Compound	Space group	observed	Theory	Remark	Result
CoScTe	F-43m	-	HSE06 hybrid DFT	-	computed direct gap E_g^dir 1.71 eV
As2O3	P321	As2O3 (monoclinic, P21/c): band gap 4.0 eV; As2O3 (phase not stated): density 3860 kg/m³ (293 K)	HSE06+D3	-	computed direct gap E_g^dir 4.79 eV; volumetric mass density 3.71 g/cc; E_hull (compound itself excluded from the hull) 82 meV atom⁻¹
LiScVO4	Cmcm	-	HSE06 hybrid DFT	-	computed direct gap E_g^dir 2.62 eV
Gd2S3-type Y2O3	Pnma	Y2O3 (Ia-3): band gap 5.6 eV (approximate value)	r2SCAN meta-GGA	-	computed direct gap E_g^dir 3.30 eV
K2TiSi3O9	P63/m	-	HSE06 hybrid DFT	-	computed direct gap E_g^dir 5.19 eV
Ba4IrO6(O2)	P3121	-	HSE06 hybrid DFT	-	computed direct gap E_g^dir 2.07 eV
Ba2CuSe3	P2_1/c	-	HSE06 hybrid DFT	-	computed direct gap E_g^dir 1.98 eV; volumetric mass density 5.29 g/cc
Cd4Nb2O9	P-3c1	-	HSE06 hybrid DFT	-	computed direct gap E_g^dir 3.87 eV
Ca2C3	C2/m	-	HSE06 hybrid DFT	-	computed direct gap E_g^dir 2.00 eV
CsInO2	R-3m	-	HSE06 hybrid DFT	-	computed direct gap E_g^dir 3.61 eV
HgZn3S4	Pmn2_1	-	HSE06 hybrid DFT	-	computed direct gap E_g^dir 2.41 eV
Ag2RhSiSe5	P2_1/m	-	r²SCAN+rVV10	-	computed direct gap E_g^dir 0.80 eV
MnSO4	Cmcm	-	r²SCAN+U	-	computed direct gap E_g^dir 5.03 eV
TbInSiO5	P2_1/c	-	r²SCAN+rVV10	4f levels left out	computed direct gap E_g^dir 3.78 eV
ScF3	P222_1	-	r2SCAN meta-GGA	-	computed direct gap E_g^dir 6.30 eV
InHf3N5	C2/m	-	r2SCAN meta-GGA	-	computed direct gap E_g^dir 1.26 eV
RaAc2O4	Cmcm	-	HSE06 hybrid DFT	-	computed direct gap E_g^dir 4.12 eV; volumetric mass density 8.65 g/cc; E_hull (compound itself excluded from the hull) 45 meV atom⁻¹
Rb5Zr4F21	P2_1	-	HSE06 hybrid DFT	-	computed direct gap E_g^dir 8.25 eV
SiTe2	Ibam	-	HSE06 hybrid DFT	-	computed direct gap E_g^dir 1.15 eV
Mg7Al22O40	Cm	-	HSE06 hybrid DFT	-	computed direct gap E_g^dir 5.60 eV
MnGeTeO6	P312	-	r²SCAN+U+rVV10	-	computed direct gap E_g^dir 2.71 eV
GeSb2O7	P4_2/m	-	r²SCAN+rVV10	-	computed direct gap E_g^dir 1.76 eV
MgNiFeRuO6	R3	-	r2SCAN meta-GGA	-	computed direct gap E_g^dir 1.06 eV
ZnI2	I-42d	ZnI2 (I41/acd): band gap 4.75 eV	r2SCAN meta-GGA	-	computed direct gap E_g^dir 3.49 eV